Simulation summary

When the band of the Si-H stretch of SiH bonded to three Si (mixed with the As-H stretch of AsH2 bonded to Ge; 2 modes per cell) at the reacting site after the step AsH3(g) → AsH2* + H* (at two bonded surface atoms (bare Ge and bare Ge)) on Si(110) slab with H atoms on the remaining surface sites (computational cell 1.3 nm² in area) is calculated with r²SCAN+rVV10 (remark: the product may have lower forms), the harmonic wavenumber of the band's lowest mode is 2161 cm-1 and the harmonic wavenumber of the band's highest mode is 2170 cm-1.
We ran HSE06 on a Si vacancy near the SiO2/4H-SiC(1-100) interface (1.9 Å into the 4H-SiC from interface 1, at a site bonded to 4 C, Fermi level at the VBM of 4H-SiC, against Si) (remark: one site in one model; the defect moves or rebonds away from this site; a broken-symmetry spin state; not checked against measurements) and found that its formation energy (charge 0) is 6.69 eV.
We ran r2SCAN on polar orthorhombic (Pca21) Hf0.5Zr0.5O2 with Si on 3.12% of the cation sites and uncompensated vacancies on 3.12% of the O sites (stress-free, one quasi-random Zr16Hf15SiO62 cell, uniform polarization reversal with oxygen crossing the cation planes, through Pbcm) (remark: the same calculation in r2SCAN+rVV10 missed its lab check; real films switch at far lower fields) and found that its intrinsic coercive field from the path's steepest slope (forward) is 17.1 MV/cm and its intrinsic coercive field from the path's steepest slope (backward) is 13.3 MV/cm.
When a Na–Zn defect pair (Na_Cu–Zn_Cu) in Cu2O (red copper oxide) [#224] (charge-state-specific ground-state geometry) is calculated with HSE06 (remark: not checked against measurements), the relaxation volume (charge -1, Fermi level at the valence band top) is 7.9 Å³, the relaxation volume (charge -1, Fermi level at the conduction band bottom) is 4.1 Å³, the slope of the formation energy with tensile biaxial strain in the (001) plane (charge -1, Fermi level at the valence band top, minimum over orientations) is -23 meV/%, the slope of the formation energy with tensile biaxial strain in the (001) plane (charge -1, Fermi level at the valence band top, maximum over orientations) is -13 meV/%, the slope of the formation energy with tensile strain under uniaxial stress along [110] (charge -1, Fermi level at the valence band top, minimum over orientations) is -19 meV/% and the slope of the formation energy with tensile strain under uniaxial stress along [110] (charge -1, Fermi level at the valence band top, maximum over orientations) is 3 meV/%.
We ran HSE06 on r²SCAN+rVV10 geometries on a free-standing HfO2 slab (parent phase: tetragonal P42/nmc, orientation: (001), cation layers: 2) (top and bottom surfaces each with 2 H2O added per 25 Å², Miller indices of the 3.6 × 3.6 × 5.2 Å cell) (remark: not checked against measurements; it may have no barrier to the lower form; the bare film was held to its symmetry; sensitive to the arrangement of H; only metastable) and found that its change in ionisation energy from the bare film (from the bulk band edge, mean of both faces) is -2.03 eV.
When one H2 molecule in amorphous Hf2Si2O5N2 network (at one cell's bottleneck, in a ring of 3 Hf, 4 Si, 3 N and 4 O atoms, centred 1.86 Å from the nearest atom of the undisturbed glass, closest contact H to O 2.13 Å, at the transition state) is calculated with r²SCAN+rVV10 (remark: a learned potential made the glass), the Bader charge of the molecule is -0.02 e, the bond length in the molecule is 0.739 Å, the largest displacement of an atom of the glass is 0.48 Å and the strain energy of the glass is 0.26 eV.
When the aqueous cleavage of the Ge-O bond of Ge(OH)3-OH by HF with H3O⁺ (3 further explicit waters, etchant at 1 mol/L, its parts already together, an alternative to the lowest path found, associative path) is calculated with ωB97M-V/C-PCM//B3LYP-D4 (remark: this method missed its lab check), the Gibbs energy barrier at 25 °C (largest rise from the reactants or any minimum reached first) is 37.1 kJ/mol.
When a regular O atom (as a self-trapping site) near the interface of amorphous HfO2 on amorphous SiO2 (0.6 Å deep in the a-HfO2 layer measured from interface 2, bonded to 1 Hf and 1 Si) is calculated with HSE06 (remark: one site in one model; this method missed its lab check), the isotropic O-17 hyperfine coupling of the atom with the most spin (charge state +1) is -43.3 MHz.
We ran PBEsol ΔSCF on r²SCAN+rVV10 geometries on an O atom (in C5H7CuO2; bonded to C and Cu, and to W of the surface) of the adsorbed product of the step Cu(acac)2 → Cu(acac)* + acac* on bare W(110) surface (adsorption density 0.88 nm⁻²) (remark: its lab check passed, but had no case like this; the product may have lower forms) and found that its core-level O 1s binding energy (from the Fermi level, calibrated to one measured line) is 531.03 eV.
When a Ga atom (bonded to 4 O; 3.54 Å from the defect) at an O vacancy (charge +2; the missing O was bonded to 2 In and 2 Ga; nearest metals Ga at 2.0 Å, Ga at 2.1 Å, In at 2.4 Å, In at 2.5 Å and Ga at 3.2 Å) in amorphous oxide of In and Ga in the atomic ratio 1:1 is calculated with HSE06 on r²SCAN geometries (remark: such values missed their lab check; a learned potential made the glass), the quadrupole coupling C_Q of ⁷¹Ga is -17.9 MHz.
When substitutional Te on the O site (Te_O) in bixbyite diindium trioxide [#206] (spin state with total moment 1 μB for defect charge +3 and 0 μB for defect charge +2, metastable form of the defect at charge +2) is calculated with HSE06 + one-dimensional multiphonon theory (remark: it has rearranged away from the named sites; one charge is never the lowest (negative U); from an extrapolated curve; such values missed their lab check badly, and real capture can be far faster), the direct multiphonon capture cross-section at 300 K (electron capture at charge +3) is 2.9e-14 cm², the direct multiphonon capture cross-section at 150 K (electron capture at charge +3) is 7e-14 cm², the direct multiphonon capture cross-section at 450 K (electron capture at charge +3) is 1.7e-14 cm², the direct multiphonon capture coefficient at 300 K (electron capture at charge +3) is 7.4e-07 cm³/s and the activation energy of the capture cross-section near 300 K (electron capture at charge +3) is -0.03 eV.
When I on Se's site in 2H-MoSe2 [P63/mmc] is calculated with HSE06, the distance from the I atom to its nearest neighbour, Mo (charge 0) is 2.71 Å, the displacement of the I atom from the lattice site (charge 0) is 0.26 Å, the distance from the I atom to its nearest neighbour, Mo (charge -1) is 2.82 Å and the displacement of the I atom from the lattice site (charge -1) is 0.31 Å.